AlN (aluminum nitride) by GW (G₀W₀@PBE) => calculated band gap 5.6 eV; vs observed: band gap 6.2 eV (wurtzite, 300 K, direct)